First-principles data

## rhombohedral tellurium disulfide (R-3m)
r2SCAN+rVV10 results
remark: has imaginary modes; without LO-TO splitting
maximum zone-center phonon frequency (no LO-TO splitting): 296 cm⁻¹

## orthorhombic CaP4Sr2 (Fdd2)
HSE06 + spin-orbit coupling results
intrinsic Seebeck coefficient at 900 K with DOS scattering: -729 μV K⁻¹

## NaBH4 (P42/nmc), holes
r2SCAN + spin-orbit coupling results
max. power factor/τ (T = 300 K): 13 ×10¹⁰ W/(m K² s)
max. power factor/τ (T = 600 K): 33 ×10¹⁰ W/(m K² s)
max. power factor/τ (T = 900 K): 45 ×10¹⁰ W/(m K² s)

## AgCd2AlTe4 (I-42m), holes
r2SCAN + spin-orbit coupling results
max. power factor/τ (T = 300 K): 6.5 ×10¹⁰ W/(m K² s)
max. power factor/τ (T = 600 K): 19 ×10¹⁰ W/(m K² s)
max. power factor/τ (T = 900 K): 32 ×10¹⁰ W/(m K² s)

## InAlSnF6 (Cm)
r2SCAN+rVV10 results
remark: without LO-TO splitting
maximum zone-center phonon frequency (no LO-TO splitting): 604 cm⁻¹

## rhombohedral TbTe2Tl (R-3m), electrons in the conduction band
r2SCAN + spin-orbit coupling results
remark: The undoped crystal's own electrons and holes change the coefficient by 10 μV/K or more up to 10¹⁸ per cm³ at 600 K and up to 10¹⁹ at 900 K, and the second set's often at heavier doping and lower temperature too. Those values hang on the gap, and on giving electrons and holes the same relaxation time. r2SCAN usually makes a gap too narrow. In the DFT code and without spin-orbit coupling, HSE06 gives these bands a gap of 0.94 eV
max. power factor/τ (T = 300 K): 28 ×10¹⁰ W/(m K² s)
max. power factor/τ (T = 600 K): 54 ×10¹⁰ W/(m K² s)
max. power factor/τ (T = 900 K): 75 ×10¹⁰ W/(m K² s)

## tetragonal barium squarate (I4/mcm)
r²SCAN results
vibrational Helmholtz energy A_vib at 50 K: 115 meV per atom
vibrational Helmholtz energy A_vib at 100 K: 113 meV per atom
vibrational Helmholtz energy A_vib at 200 K: 104 meV per atom
vibrational Helmholtz energy A_vib at 298 K: 89 meV per atom
vibrational Helmholtz energy A_vib at 600 K: 13 meV per atom
vibrational Helmholtz energy A_vib at 1000 K: -134 meV per atom

## rhombohedral BiGdO3 (R-3), at 300 K
r²SCAN results
ω at 50% κ_ph accumulation (100 nm grains): 51 cm⁻¹
ω at 90% κ_ph accumulation (100 nm grains): 263 cm⁻¹